| crystal | symmetry | case | functional | result |
|---|---|---|---|---|
| C₃Si₂Ti | P6₃mc, no. 186 | +3% [0001] uniaxial strain | SOGGA11 | E_strain 11.85 meV/atom; applied uniaxial stress (σ > 0 for tension) 11.38 GPa |
| delafossite LaCuO2 | R-3m | -1.2% biaxial strain in the (0001) plane | GGA-PBEsol | E_strain 2.804 meV/atom; mean in-plane normal stress in the tension-positive convention -2.140 GPa |
| hexagonal diamond silicon | P6₃/mmc, no. 194 | -0.75% biaxial strain parallel to (0001) | r²SCAN | E_strain 1.734 meV/atom; mean in-plane normal stress in the tension-positive convention -1.866 GPa |
| BaSSe₃Sr₅Te₂ | Cm, no. 8 | -2.4% uniaxial deformation along [100], cell otherwise fixed | GGA-PBEsol | E_strain 5.747 meV/atom; applied uniaxial stress (σ > 0 for tension) -2.505 GPa |